DFT results

compound, case, functional, remark, quadrupole coupling C_Q of ¹⁷O [MHz], field-gradient asymmetry η
amorphous indium-gallium oxide (2:1 In:Ga), "O atom (bonded to 2 In and 2 Ga; to 2 In and 1 Ga without the defect; 3.68 Å from the defect) at interstitial H (charge -1; as H on metal; nearest metals In at 1.8 Å, In at 2.0 Å, Ga at 2.4 Å, Ga at 3.3 Å and Ga at 3.6 Å)", DFT (r2SCAN), such values missed their lab check; a learned potential made the glass; usually not the lowest form at this charge, 2.01, 0.13